Relaxed structures from a DFT study of an N vacancy near the interface of Si3N4 on GaN(1-100)

They can include metastable forms and reference structures, such as a clean host or a free molecule. Learned potentials proposed many of the starting structures, and made any amorphous part.

A periodic cell (Ga80H18N149Si50, charge +1), relaxed in r2SCAN:
297
Lattice="12.7344 0 0 0 10.3688 0 -0.7444 -0.0573 24.4299" pbc="T T T"
H 7.8 9.948 0.01
Ga 4.724 2.416 0.244
Ga 11.005 2.443 0.545
Ga 7.826 2.593 0.469
N 1.478 9.587 0.616
Ga 1.562 2.517 0.66
N 1.491 4.571 0.703
N 10.903 9.675 0.694
N 10.922 4.453 0.786
N 7.684 4.596 0.776
Ga 4.646 7.718 0.845
N 4.807 9.665 0.82
Ga 1.35 7.663 0.868
Ga 10.917 7.706 0.94
Ga 7.805 7.728 1.025
N 7.833 9.674 0.989
N 12.624 1.919 1.542
N 6.252 2.016 1.512
N 9.394 1.955 1.543
Ga 12.599 10.333 1.524
N 3.199 1.957 1.563
N 3.02 7.117 1.647
Ga 3.105 10.352 1.629
Ga 3.244 5.144 1.659
Ga 12.579 5.121 1.693
Ga 5.954 5.158 1.727
Ga 9.423 0.021 1.752
Ga 6.266 0.079 1.779
Ga 9.327 5.122 1.771
N 6.164 7.112 1.8
N 12.518 7.082 1.816
N 9.371 7.067 1.893
Ga 12.579 2.543 3.435
Ga 3.081 2.581 3.439
Ga 6.213 2.599 3.426
N 3.03 9.714 3.449
N 12.574 9.716 3.409
Ga 9.386 2.562 3.453
N 3.009 4.524 3.512
N 12.555 4.492 3.512
Ga 3.01 7.751 3.523
N 6.182 4.527 3.557
N 9.36 4.497 3.569
Ga 6.168 7.778 3.607
Ga 12.545 7.758 3.597
N 6.206 9.738 3.567
N 9.404 9.717 3.556
Ga 9.373 7.757 3.661
Ga 4.598 0.001 4.439
N 1.456 1.932 4.354
N 4.639 1.944 4.401
N 7.793 1.941 4.385
N 10.989 1.927 4.382
Ga 1.418 5.147 4.423
N 1.427 7.11 4.442
Ga 11.012 10.349 4.425
Ga 1.424 10.352 4.372
Ga 7.803 -0.003 4.464
Ga 10.969 5.143 4.46
Ga 4.587 5.156 4.47
Ga 7.763 5.163 4.47
N 4.571 7.118 4.472
N 7.753 7.119 4.505
N 10.972 7.1 4.519
Ga 1.42 2.564 6.229
N 1.406 9.705 6.213
Ga 4.605 2.578 6.26
Ga 7.775 2.575 6.256
Ga 10.967 2.557 6.254
N 1.405 4.516 6.267
N 4.582 4.527 6.299
N 7.755 4.52 6.296
N 10.945 4.506 6.292
Ga 1.404 7.746 6.281
Ga 10.946 7.742 6.335
Ga 4.571 7.76 6.306
Ga 7.749 7.756 6.329
N 4.573 9.715 6.257
N 7.778 9.71 6.272
N 10.982 9.699 6.257
Ga 2.978 -0.017 7.17
Ga 6.176 -0.008 7.16
N -0.166 1.918 7.178
N 3.004 1.937 7.177
N 6.187 1.944 7.202
N 9.371 1.925 7.178
Ga -0.189 5.136 7.199
Ga 9.342 5.143 7.221
Ga 2.989 5.158 7.213
Ga 6.17 5.164 7.23
N -0.185 7.093 7.2
N 2.981 7.112 7.207
N 6.155 7.119 7.23
N 9.338 7.098 7.225
Ga -0.165 10.334 7.182
Ga 9.379 10.341 7.165
Ga -0.182 2.534 9.043
Ga 2.994 2.584 9.027
Ga 9.354 2.552 9.039
N -0.205 4.485 9.032
Ga -0.23 7.725 9.027
Ga 2.964 7.758 9.032
N -0.173 9.681 9.017
N 2.971 9.713 9.002
N 6.161 9.726 8.969
N 9.351 9.68 8.975
Ga 6.177 2.594 9.061
N 2.991 4.532 9.056
N 6.155 4.536 9.064
N 9.3 4.499 9.057
Ga 9.295 7.726 9.06
Ga 6.144 7.772 9.063
Ga 4.577 0.033 9.866
Ga 7.765 -0.019 9.871
Ga 10.912 5.092 9.942
N 10.899 7.046 9.918
N 1.361 7.091 9.927
Ga 10.94 10.286 9.903
N 1.428 1.908 9.982
N 7.772 1.944 9.994
N 10.953 1.872 9.959
N 4.566 1.991 10.001
Ga 1.382 5.132 9.957
Ga 4.583 5.175 10.011
Ga 7.718 5.154 10.04
N 4.544 7.127 9.968
N 7.704 7.106 10.024
Ga 1.405 10.323 9.983
N 7.749 9.681 11.639
N 4.611 9.78 11.642
N 10.877 4.394 11.745
Ga 10.815 7.641 11.739
Ga 1.282 7.737 11.726
N 10.933 9.582 11.687
Ga 1.447 2.523 11.822
Ga 10.954 2.452 11.816
N 1.391 4.467 11.781
Ga 4.479 7.822 11.764
N 1.423 9.693 11.846
Ga 7.792 2.593 11.857
Ga 4.562 2.671 11.862
N 7.644 4.546 11.905
N 4.594 4.619 11.88
Ga 7.638 7.757 11.88
Ga 6.223 0.049 12.551
N 6.165 1.969 12.649
N -0.319 6.958 12.605
Ga 9.346 10.137 12.63
N -0.115 1.851 12.732
Ga -0.257 4.959 12.69
N 2.839 7.108 12.684
Ga -0.242 10.245 12.74
N 9.366 1.725 12.8
Ga 9.316 4.952 12.788
Ga 2.926 5.174 12.752
N 9.254 6.939 12.755
Ga 3.128 10.337 12.755
N 5.985 7.369 12.927
N 3.025 1.932 12.969
Ga 6.099 5.298 13.034
H 6.158 2.154 13.654
N 3.814 9.172 14.146
H 11.953 9.913 14.134
Si 2.636 7.989 14.202
N 8.935 9.197 14.223
N -0.395 4.04 14.329
Si -0.33 7.414 14.267
Si 5.431 8.559 14.34
Si -0.149 2.385 14.43
N 9.248 3.868 14.379
N 3.127 4.358 14.412
Si 9.25 7.538 14.43
N 6.352 9.97 14.386
Si 9.55 2.18 14.525
Si 2.89 2.67 14.625
N 1.02 8.446 14.598
N 10.855 7.507 14.942
N 5.968 4.996 14.994
N 11.142 1.773 15.132
Si 7.853 10.027 15.219
N 1.364 2.167 15.354
N 0.249 6.269 15.381
H 11.152 0.845 15.542
Si 4.425 4.435 15.529
N 8.383 6.32 15.478
N 2.829 7.12 15.646
N 8.553 1.214 15.665
N 5.547 7.569 15.733
N 4.252 2.669 15.802
Si -0.431 4.826 15.823
Si 9.12 4.678 15.854
H 10.915 7.302 15.931
Si 6.724 6.289 16.012
Si 1.228 7.421 16.062
H 7.277 3.489 16.4
N 10.716 4.873 16.518
Si 4.152 7.121 16.631
N 7.662 9.045 16.597
H 6.698 8.729 16.668
N 2.135 0.106 16.82
N 8.174 3.554 16.885
N 4.179 5.384 17.016
Si 1.538 1.753 17.071
H 1.543 4.824 17.052
N 0.59 4.501 17.193
Si 8.57 1.875 17.327
Si 4.381 2.257 17.462
N 0.711 7.993 17.542
N 6.551 6.227 17.845
Si 0.954 9.704 17.779
H 9.792 9.684 17.874
N 11.964 9.938 17.908
N 4.711 0.614 18.002
N 3.772 8.163 17.972
Si 3.349 9.89 18.014
N 2.777 2.506 18.067
Si 10.769 5.366 18.127
Si 8.376 9.429 18.077
N 0.165 2 18.222
N 10.028 2.101 18.3
N 5.49 3.321 18.337
Si 5.304 5.112 18.27
N 10.768 7.072 18.331
N 7.631 0.667 18.386
Si 11.993 8.215 18.453
Si 11.443 1.042 18.685
Si 0.278 3.701 18.662
H 2.426 6.11 18.873
N 9.256 5.114 18.982
Si 6.077 0.33 19.086
N 8.204 8.017 19.091
N 11.515 4.238 19.219
N 2.01 9.87 19.159
Si 3.386 7.122 19.301
Si 6.543 7.436 19.311
Si 9.928 3.511 19.424
Si 9.378 6.83 19.39
N 5.892 9.046 19.543
Si 2.656 2.869 19.742
N 4.913 6.267 19.712
H 7.586 4.204 19.774
N 1.471 4.125 19.863
Si 5.661 2.977 20.053
N -0.184 8.372 20.059
H 5.085 9.025 20.164
N 11.083 0.482 20.376
N 4.093 3.64 20.425
Si 1.444 8.949 20.443
N 5.755 1.3 20.53
N 7.061 3.797 20.549
N 2.804 7.901 20.71
N 2.172 1.772 20.943
N 9.518 2.851 20.981
H -0.552 3.304 20.953
N 9.82 6.836 21.027
H 10.485 6.076 21.19
N 6.688 7.077 21.183
Si 11.896 9.522 21.168
H 2.903 1.167 21.299
H 7.47 6.425 21.329
N 3.695 4.628 21.402
Si 1.896 4.852 21.368
Si 5.146 5.986 21.537
Si 10.68 1.727 21.583
N -0.547 2.519 21.597
N 0.753 9.731 21.814
Si 8.054 3.243 21.889
Si 1.055 2.25 22.149
Si 5.879 1 22.278
N 1.407 6.249 22.293
Si 2.691 7.414 22.362
Si 9.828 7.802 22.406
H 11.694 3.883 22.494
N 11.014 9.042 22.52
N 1.41 3.851 22.644
N 5.812 4.776 22.648
Si 6.989 8.278 22.573
N 8.557 9.011 22.66
N 5.78 9.542 22.674
N 7.124 2.077 22.897
N 8.543 4.567 22.932
N 11.602 4.824 22.908
N 4.067 6.546 22.943
N 4.383 1.153 23.191
N 10.203 1.309 23.21
Si 4.19 4.504 23.191
N 2.74 8.961 23.197
Si 0.509 5.129 23.431
Si 1.262 10.003 23.402
Si 9.89 10.014 23.4
Si 4.231 9.849 23.514
N 1.139 1.324 23.559
Si 10.076 5.129 23.613
Si 7.098 5.306 23.633
N 9.994 6.797 23.737
N 6.996 7.013 23.721
H 0.183 6.792 23.991

A periodic cell (Ga80H18N149Si50, charge +1), relaxed in r2SCAN:
297
Lattice="12.7344 0 0 0 10.3688 0 -0.7444 -0.0573 24.4299" pbc="T T T"
H 7.782 9.957 0.012
Ga 4.703 2.52 0.219
Ga 7.793 2.623 0.521
Ga 10.986 2.457 0.56
N 1.481 9.593 0.611
Ga 1.554 2.509 0.656
N 1.494 4.559 0.667
N 10.887 9.693 0.685
N 10.91 4.469 0.787
N 7.692 4.623 0.827
Ga 4.618 7.593 0.803
N 4.799 9.607 0.819
Ga 1.37 7.667 0.894
Ga 10.909 7.726 0.947
N 7.818 9.701 0.996
Ga 7.772 7.761 1.063
N 12.604 1.925 1.537
N 6.224 2.029 1.528
Ga 12.602 10.337 1.516
N 3.183 1.946 1.556
N 9.379 1.973 1.553
Ga 3.122 10.332 1.625
Ga 12.59 5.128 1.679
Ga 3.233 5.157 1.695
N 2.988 7.116 1.741
Ga 9.409 0.037 1.756
Ga 6.227 0.081 1.773
Ga 9.332 5.147 1.802
Ga 5.936 5.162 1.789
N 6.16 7.11 1.843
N 12.509 7.089 1.81
N 9.362 7.09 1.896
Ga 12.574 2.549 3.433
Ga 3.071 2.572 3.431
Ga 6.202 2.599 3.44
N 12.569 9.719 3.403
Ga 9.38 2.572 3.468
N 2.997 4.512 3.538
N 12.555 4.499 3.503
N 3.026 9.72 3.461
N 6.184 4.522 3.605
N 9.361 4.506 3.588
Ga 3.002 7.757 3.555
Ga 6.154 7.784 3.622
Ga 12.544 7.759 3.597
N 6.199 9.746 3.572
N 9.4 9.728 3.558
Ga 9.367 7.767 3.67
Ga 4.591 0.002 4.444
N 1.444 1.933 4.356
N 4.628 1.944 4.409
N 7.79 1.946 4.396
N 10.986 1.933 4.385
Ga 1.412 5.151 4.432
Ga 1.421 10.354 4.369
Ga 11.011 10.354 4.421
Ga 7.794 0.002 4.464
Ga 4.576 5.157 4.487
Ga 7.762 5.173 4.489
Ga 10.974 5.151 4.463
N 1.41 7.112 4.467
N 4.566 7.117 4.501
N 7.752 7.128 4.519
N 10.969 7.106 4.521
Ga 1.418 2.566 6.227
N 1.404 9.708 6.216
Ga 4.6 2.58 6.261
Ga 7.774 2.579 6.26
Ga 10.969 2.561 6.255
N 1.401 4.516 6.276
N 4.579 4.526 6.316
N 7.759 4.523 6.314
N 10.95 4.509 6.295
Ga 1.398 7.75 6.291
Ga 10.948 7.746 6.336
Ga 4.569 7.762 6.319
Ga 7.75 7.761 6.336
N 4.571 9.717 6.266
N 7.777 9.715 6.276
N 10.983 9.703 6.256
Ga 2.975 -0.015 7.169
Ga 6.175 -0.006 7.159
N -0.167 1.92 7.181
N 3 1.937 7.18
N 6.185 1.946 7.204
N 9.373 1.928 7.18
Ga -0.188 5.14 7.204
Ga 9.348 5.148 7.223
Ga 2.985 5.16 7.217
Ga 6.17 5.167 7.234
N -0.189 7.095 7.211
N 2.977 7.113 7.218
N 6.157 7.121 7.24
N 9.341 7.102 7.23
Ga -0.164 10.337 7.179
Ga 9.381 10.344 7.161
Ga -0.177 2.536 9.04
Ga 2.996 2.584 9.025
Ga 9.359 2.554 9.035
N -0.2 4.485 9.038
Ga -0.225 7.728 9.029
Ga 2.965 7.76 9.034
N -0.168 9.683 9.017
N 2.973 9.714 9.004
N 6.164 9.728 8.97
N 9.357 9.683 8.972
Ga 6.179 2.595 9.058
N 2.992 4.531 9.061
N 6.159 4.536 9.069
N 9.309 4.501 9.06
Ga 9.302 7.729 9.059
Ga 6.147 7.774 9.064
Ga 4.579 0.034 9.861
Ga 7.769 -0.015 9.86
Ga 10.921 5.094 9.941
N 10.906 7.046 9.919
N 1.365 7.091 9.935
Ga 10.946 10.29 9.895
N 1.432 1.907 9.985
N 7.777 1.946 9.989
N 10.959 1.874 9.958
N 4.568 1.991 10.001
Ga 1.386 5.132 9.958
Ga 4.584 5.175 10.005
Ga 7.725 5.157 10.031
N 4.546 7.127 9.97
N 7.709 7.107 10.021
Ga 1.408 10.324 9.981
N 7.756 9.684 11.629
N 4.615 9.779 11.639
N 10.891 4.395 11.746
Ga 10.832 7.644 11.733
Ga 1.294 7.735 11.73
N 10.945 9.584 11.679
Ga 1.455 2.523 11.821
Ga 10.967 2.453 11.81
Ga 7.799 2.594 11.845
N 1.399 4.466 11.784
Ga 4.483 7.82 11.76
N 1.43 9.69 11.847
Ga 4.568 2.67 11.856
N 7.655 4.547 11.896
N 4.597 4.617 11.876
Ga 7.648 7.761 11.869
Ga 6.229 0.052 12.535
N 6.174 1.972 12.642
N -0.307 6.961 12.614
Ga 9.354 10.138 12.609
N -0.104 1.847 12.736
Ga -0.246 4.96 12.69
N 9.271 6.941 12.737
N 2.847 7.105 12.699
Ga -0.235 10.243 12.732
Ga 3.132 10.334 12.748
N 9.378 1.724 12.787
Ga 9.326 4.955 12.775
Ga 2.933 5.169 12.752
N 5.995 7.372 12.917
N 3.033 1.925 12.971
Ga 6.11 5.294 13.003
H 6.169 2.153 13.648
N 3.819 9.178 14.148
H 11.963 9.899 14.125
Si 2.645 7.992 14.213
N 8.947 9.197 14.203
N -0.365 4.033 14.331
Si -0.317 7.422 14.274
Si 5.436 8.562 14.323
Si -0.133 2.376 14.433
N 9.263 3.861 14.363
N 3.137 4.34 14.409
Si 9.27 7.541 14.404
N 6.358 9.973 14.37
Si 9.565 2.175 14.505
Si 2.9 2.652 14.628
N 1.031 8.452 14.618
N 10.866 7.517 14.942
N 5.989 4.984 14.957
N 11.152 1.768 15.129
Si 7.861 10.024 15.191
N 1.381 2.136 15.369
N 0.254 6.276 15.394
N 8.404 6.316 15.429
H 11.16 0.833 15.522
Si 4.448 4.419 15.5
N 8.563 1.21 15.644
N 2.841 7.135 15.668
N 5.555 7.565 15.71
N 4.267 2.655 15.811
Si 9.128 4.675 15.829
Si -0.424 4.826 15.815
Si 6.749 6.293 15.947
H 10.916 7.305 15.93
Si 1.238 7.424 16.076
H 7.295 3.468 16.359
N 10.717 4.863 16.505
Si 4.175 7.114 16.633
H 6.706 8.729 16.648
N 7.671 9.039 16.566
N 2.165 0.086 16.899
N 8.179 3.546 16.867
N 4.218 5.37 16.976
Si 1.551 1.734 17.09
H 1.527 4.838 17.07
N 0.58 4.492 17.189
Si 8.589 1.867 17.299
Si 4.382 2.236 17.472
N 0.747 7.969 17.576
N 6.633 6.216 17.759
Si 0.989 9.673 17.846
H 9.828 9.698 17.779
N 12.001 9.92 17.949
N 4.734 0.598 18.038
N 3.833 8.12 18.02
Si 8.419 9.431 18.024
N 2.792 2.489 18.094
Si 10.771 5.347 18.112
Si 3.392 9.843 18.068
N 0.172 1.996 18.228
Si 5.387 5.105 18.167
N 10.035 2.096 18.287
N 10.801 7.048 18.316
N 7.662 0.656 18.36
N 5.484 3.319 18.363
Si 12.024 8.185 18.472
Si 11.453 1.037 18.689
Si 0.273 3.705 18.662
H 2.548 6.053 18.89
N 9.244 5.12 18.973
N 8.271 8.026 19.042
Si 6.128 0.315 19.088
N 11.496 4.22 19.22
N 2.055 9.775 19.236
Si 6.632 7.421 19.256
Si 9.893 3.511 19.4
Si 9.425 6.835 19.378
Si 3.49 7.056 19.366
N 5.047 6.168 19.623
N 5.961 9.023 19.556
Si 2.607 2.876 19.765
N 1.493 4.196 19.806
H 7.398 4.347 19.835
Si 5.553 2.95 20.064
N -0.176 8.325 20.084
H 5.181 8.986 20.211
N 11.072 0.487 20.372
H 1.904 0.805 20.472
N 5.846 1.326 20.526
Si 1.481 8.807 20.511
N 4.028 3.548 20.593
N 6.806 4.092 20.643
N 1.986 1.741 20.839
N 2.895 7.791 20.799
N 9.361 2.842 20.93
H -0.637 3.315 20.943
N 9.851 6.844 21.02
N 6.837 6.97 21.115
Si 5.648 5.525 21.203
H 10.523 6.091 21.196
Si 11.907 9.521 21.165
Si 1.891 4.915 21.313
H 7.765 6.55 21.287
N 3.723 4.736 21.425
Si 10.585 1.731 21.57
N 12.07 2.562 21.626
N 0.761 9.706 21.804
Si 8 3.294 21.96
Si 0.976 2.252 22.117
N 1.338 6.271 22.223
Si 5.857 1.018 22.305
Si 9.836 7.82 22.401
N 1.403 3.853 22.546
H 11.655 3.891 22.503
Si 2.682 7.356 22.506
N 11.006 9.068 22.516
Si 6.973 8.281 22.562
N 8.547 9.011 22.619
N 5.769 9.547 22.646
N 5.75 4.887 22.79
N 7.076 2.137 22.911
N 8.51 4.623 22.942
N 11.584 4.846 22.905
N 4.404 1.165 23.24
N 10.117 1.326 23.194
N 2.736 9.001 23.159
Si 4.1 4.722 23.286
Si 0.51 5.12 23.393
Si 1.267 10.015 23.394
Si 9.864 10.025 23.396
N 1.062 1.334 23.531
Si 4.213 9.86 23.527
Si 10.071 5.158 23.627
N 3.678 6.454 23.57
Si 7.083 5.368 23.715
N 9.975 6.823 23.738
N 6.962 7.066 23.744
H 0.249 6.795 24.006

A periodic cell (Ga80H18N149Si50, charge +3), relaxed in HSE06:
297
Lattice="12.7344 0 0 0 10.3688 0 -0.7444 -0.0573 24.4299" pbc="T T T"
H 7.764 9.951 0.009
Ga 4.72 2.453 0.362
Ga 10.98 2.433 0.535
Ga 7.821 2.583 0.49
Ga 1.514 2.471 0.644
N 1.471 9.597 0.613
N 1.352 4.547 0.661
N 10.892 4.46 0.747
N 7.769 4.616 0.746
N 10.881 9.699 0.683
Ga 4.603 7.604 0.774
N 4.794 9.598 0.823
Ga 1.312 7.694 0.868
Ga 10.889 7.741 0.935
Ga 7.783 7.772 1.029
N 7.814 9.693 0.991
N 12.586 1.918 1.54
N 9.378 1.965 1.545
Ga 12.585 10.334 1.531
N 3.159 1.931 1.558
N 6.26 2.009 1.551
Ga 3.1 10.312 1.624
Ga 12.479 5.136 1.691
Ga 2.756 5.215 1.748
N 2.967 7.091 1.711
Ga 9.407 0.031 1.759
Ga 6.233 0.054 1.785
Ga 9.388 5.149 1.786
Ga 6.341 5.208 1.836
N 6.138 7.076 1.816
N 12.479 7.092 1.814
N 9.345 7.086 1.887
Ga 3.058 2.532 3.436
Ga 12.559 2.535 3.44
N 12.561 9.712 3.407
Ga 6.207 2.554 3.46
Ga 9.377 2.556 3.47
N 3.002 4.497 3.466
N 6.164 4.499 3.546
N 12.536 4.492 3.499
N 3.016 9.707 3.453
N 9.349 4.498 3.565
Ga 2.988 7.758 3.565
Ga 6.147 7.777 3.632
Ga 12.525 7.756 3.607
N 6.195 9.726 3.571
N 9.393 9.718 3.553
Ga 9.36 7.76 3.672
N 1.437 1.927 4.352
N 4.62 1.933 4.4
N 7.789 1.934 4.4
N 10.976 1.924 4.385
Ga 1.408 10.343 4.381
Ga 11.001 10.344 4.434
Ga 1.379 5.141 4.456
Ga 10.958 5.141 4.484
Ga 4.568 5.163 4.464
Ga 7.777 5.16 4.513
N 1.402 7.096 4.455
N 4.555 7.108 4.481
N 7.739 7.108 4.508
N 10.954 7.095 4.521
Ga 4.584 10.353 4.452
Ga 7.795 10.355 4.476
Ga 1.413 2.546 6.242
N 1.4 9.696 6.213
Ga 10.963 2.546 6.269
Ga 4.595 2.565 6.271
Ga 7.773 2.557 6.28
N 1.403 4.5 6.264
N 4.573 4.517 6.273
N 7.748 4.506 6.305
N 10.942 4.496 6.297
Ga 1.392 7.739 6.301
Ga 7.744 7.748 6.346
Ga 10.94 7.735 6.347
Ga 4.564 7.751 6.327
N 4.567 9.704 6.26
N 7.773 9.7 6.275
N 10.979 9.691 6.256
N -0.17 1.909 7.181
N 2.997 1.926 7.178
N 6.178 1.934 7.201
N 9.37 1.915 7.184
Ga -0.193 5.128 7.215
Ga 2.987 5.149 7.22
Ga 9.342 5.136 7.239
Ga 6.158 5.155 7.237
N -0.193 7.083 7.207
N 2.974 7.101 7.211
N 6.149 7.108 7.233
N 9.333 7.088 7.228
Ga -0.169 10.324 7.191
Ga 2.972 10.34 7.179
Ga 6.17 10.349 7.169
Ga 9.377 10.33 7.174
Ga 9.36 2.542 9.05
Ga 2.995 2.572 9.037
N -0.197 4.475 9.036
Ga -0.225 7.716 9.04
Ga 2.965 7.747 9.044
N -0.168 9.672 9.018
N 2.972 9.702 9.002
N 6.162 9.716 8.97
N 9.357 9.671 8.975
Ga -0.176 2.523 9.053
Ga 6.176 2.582 9.069
N 2.994 4.521 9.051
N 6.154 4.525 9.061
N 9.306 4.49 9.062
Ga 9.3 7.718 9.071
Ga 6.144 7.762 9.074
Ga 4.577 0.022 9.869
Ga 10.921 5.085 9.949
N 10.906 7.038 9.924
N 1.366 7.082 9.94
Ga 7.769 10.342 9.867
Ga 10.947 10.279 9.904
N 1.432 1.898 9.99
N 7.775 1.936 9.989
N 10.96 1.865 9.962
N 4.566 1.981 10.004
Ga 1.389 5.122 9.965
Ga 7.72 5.147 10.039
Ga 4.584 5.166 10.015
N 4.545 7.117 9.975
N 7.706 7.097 10.024
Ga 1.41 10.312 9.99
N 7.761 9.675 11.631
N 4.616 9.769 11.641
N 10.896 4.39 11.749
Ga 10.837 7.637 11.746
Ga 1.3 7.727 11.742
N 10.948 9.578 11.683
Ga 10.973 2.448 11.82
Ga 1.461 2.515 11.834
N 1.406 4.459 11.786
Ga 4.484 7.813 11.774
Ga 7.8 2.586 11.853
Ga 4.571 2.66 11.868
N 7.655 4.54 11.9
N 4.602 4.608 11.88
Ga 7.652 7.755 11.88
N 1.436 9.683 11.851
Ga 6.231 0.041 12.533
N 6.177 1.96 12.64
N -0.299 6.956 12.623
Ga 9.359 10.136 12.612
N -0.098 1.843 12.744
Ga -0.239 4.957 12.693
N 9.271 6.938 12.744
N 2.852 7.094 12.706
Ga -0.229 10.237 12.735
N 9.38 1.725 12.787
Ga 9.328 4.952 12.777
Ga 2.94 5.159 12.76
Ga 3.137 10.327 12.757
N 5.999 7.364 12.926
N 3.038 1.922 12.985
Ga 6.112 5.29 13.014
H 6.173 2.133 13.645
N 3.831 9.165 14.142
H 11.968 9.87 14.131
Si 2.659 7.982 14.22
N 8.954 9.196 14.205
N -0.346 4.037 14.336
Si -0.31 7.422 14.284
Si 5.446 8.556 14.324
Si -0.126 2.378 14.439
N 9.269 3.865 14.366
N 3.155 4.34 14.421
Si 9.274 7.541 14.41
N 6.364 9.966 14.365
Si 9.572 2.18 14.502
Si 2.908 2.656 14.642
N 1.045 8.445 14.624
N 10.87 7.507 14.944
N 5.992 4.994 14.978
N 11.157 1.768 15.123
Si 7.865 10.032 15.181
N 1.388 2.142 15.382
N 0.257 6.286 15.419
N 8.406 6.319 15.446
H 11.163 0.827 15.495
Si 4.455 4.428 15.522
N 8.567 1.22 15.637
N 2.856 7.146 15.69
N 5.565 7.578 15.73
N 4.267 2.668 15.839
Si 9.133 4.68 15.83
Si -0.417 4.827 15.818
H 10.921 7.279 15.926
Si 6.748 6.303 15.956
Si 1.251 7.435 16.085
H 7.299 3.485 16.371
N 10.724 4.86 16.503
H 6.707 8.751 16.641
N 7.671 9.062 16.564
Si 4.188 7.129 16.657
N 2.188 0.101 16.916
N 8.184 3.558 16.875
N 4.237 5.388 17.003
Si 1.562 1.746 17.098
H 1.516 4.851 17.091
N 0.576 4.491 17.202
Si 8.598 1.879 17.283
Si 4.377 2.253 17.495
N 0.78 7.988 17.59
H 9.845 9.765 17.727
N 6.625 6.253 17.799
Si 1.005 9.694 17.855
Si 8.442 9.478 17.995
N 12.015 9.922 17.952
N 4.736 0.62 18.073
N 2.789 2.511 18.116
Si 10.801 5.342 18.105
N 3.855 8.12 18.064
Si 3.402 9.855 18.09
N 0.182 1.986 18.239
Si 5.387 5.121 18.203
N 10.044 2.098 18.279
N 10.842 7.042 18.313
N 7.671 0.687 18.358
N 5.475 3.339 18.394
Si 12.049 8.194 18.463
Si 11.456 1.037 18.679
Si 0.273 3.691 18.666
H 2.594 6.014 18.929
N 9.267 5.132 18.969
N 8.329 8.067 19.008
Si 6.145 0.352 19.091
N 11.5 4.21 19.223
Si 6.701 7.481 19.206
Si 9.46 6.851 19.345
N 2.066 9.808 19.251
Si 9.906 3.509 19.378
Si 3.507 7.043 19.401
N 6.004 9.053 19.558
N 5.064 6.145 19.705
Si 2.615 2.906 19.78
N 1.46 4.189 19.841
H 7.49 4.271 19.768
Si 5.543 2.992 20.088
N -0.172 8.334 20.084
H 5.19 8.987 20.162
N 11.062 0.478 20.364
Si 1.474 8.829 20.496
H 2.015 0.83 20.561
N 5.853 1.367 20.551
N 4.036 3.65 20.585
N 6.9 4.091 20.596
N 2.869 7.8 20.802
N 2.023 1.784 20.89
N 9.369 2.828 20.91
H 12.083 3.286 20.904
N 9.848 6.867 21.007
Si 5.942 5.576 21.111
N 6.972 7.027 21.072
H 10.498 6.098 21.193
H 7.953 6.715 21.208
Si 11.904 9.528 21.152
Si 1.828 4.869 21.367
Si 10.579 1.717 21.549
N 3.567 4.645 21.512
N 12.049 2.557 21.611
N 0.754 9.717 21.799
Si 8.031 3.282 21.929
Si 0.94 2.252 22.123
Si 5.86 1.053 22.31
N 1.338 6.259 22.278
H 11.62 3.923 22.435
Si 9.841 7.837 22.39
Si 2.661 7.391 22.484
Si 6.982 8.325 22.544
N 11.011 9.077 22.518
N 1.297 3.843 22.615
N 8.553 9.03 22.627
N 5.777 4.931 22.679
N 5.769 9.59 22.656
N 7.086 2.164 22.914
N 8.515 4.637 22.892
N 11.536 4.87 22.852
N 10.104 1.333 23.186
Si 4.139 4.907 23.185
N 2.728 9.037 23.16
N 4.421 1.213 23.295
Si 0.434 5.135 23.379
Si 1.251 10.021 23.384
Si 9.868 10.033 23.391
N 1.028 1.326 23.535
N 3.723 6.558 23.539
Si 4.206 9.888 23.531
Si 10.049 5.172 23.593
Si 7.117 5.395 23.637
N 9.944 6.833 23.731
N 6.943 7.084 23.712
H 0.168 6.811 23.997
